- LiVS₂ (lithium vanadium disulfide) in P31m: Boltzmann equation in r²SCAN (remark: without scattering by spins) ratio of the largest to the smallest principal lattice thermal conductivity at 300 K calculated with r2SCAN 3.5, lattice thermal conductivity along the least conductive direction at 300 K (r2SCAN) 1.59 W/(m·K), lattice thermal conductivity (κ_xx + κ_yy + κ_zz)/3 at 300 K (r2SCAN, BTE) 4.19 W/(m·K)
- CaYPS in R3m, carriers: holes, per-atom: 0.1: DFT-r2SCAN SC transition temperature (r2SCAN, hole-doped, 0.1 h⁺/atom) 0.0 K, superconducting T_c from an anisotropic r2SCAN calculation at a hole concentration of 0.1 per atom 0.0 K, e-ph coupling parameter for 0.1 doped holes per atom using the r²SCAN functional 0.29, r2SCAN logarithmically averaged phonon energy ħω_log at a doping of 0.1 holes per atom 16.1 meV
- Sr₃Al₂Si₃O₁₂ in Ia3̄d: DFT-HSE06 computed electronic band gap 6.40 eV
- 312 MAX phase Ti₃GeC₂: r²SCAN, from the Fermi surface direction-averaged plasma frequency 4.29 eV